Compound, Space group, System, Functional, Remark, Density of states N(E) averaged over approximately EF ± 0.2 eV [states/eV per atom]
GaHfSc₂, -, "thin film exposing the (110) face, ≈9-Å-thick layer, indices in the ordered crystal's lattice basis", DFT-HSE06, -, 0.787
Mo₃Ti, -, "thin film exposing the (010) face, parent-cubic {110} orientation, thickness of about 9 Å, with replacement of the outermost titanium by niobium", DFT-PBEsol, -, 0.826
Pd₂Mo, "R3̄m, rhombohedral", "(112̄0) surface, film thickness 11.0 Å", BLYP, -, 0.896
Au4Si, C2221, "(001) surface, 3.9 Å film", DFT-PBEsol, -, 0.281
Al₃Ni₂CoZr₃, -, "thin film exposing the (101̄0) face, approximately 12 Å thick, indexed in the ordered unit cell, with Pt on the outermost Ni sites", DFT (LDA), -, 0.809
PtCuAl3, P3m1, "(11-20) surface, 6.3 Å film", DFT-PBEsol, -, 0.335
MoW₂, "I4/mmm, tetragonal", "(101) surface, film thickness 11.9 Å", DFT (LDA), -, 0.785
InAu2Sb, P4/mmm, "(110) surface, 5.6 Å film", DFT-PBEsol, doubtful, 0.425
GaMg₃, -, "thin film exposing the (111) face, ≈12 Å thick, Ga → Y substitution at the outermost Ga sites", DFT-PBEsol, -, 0.721
V2MoSe6, C2/m, -, HSE06+D3(BJ), doubtful, 0.181
Bi₅InMg₆, "P1̄, triclinic", "(010) surface, film thickness 19.6 Å", DFT-HSE06, -, 0.201
PtLuP, "P6̄m2, hexagonal", "(112̄0) surface, film thickness 4.1 Å", DFT-r2SCAN, -, 0.414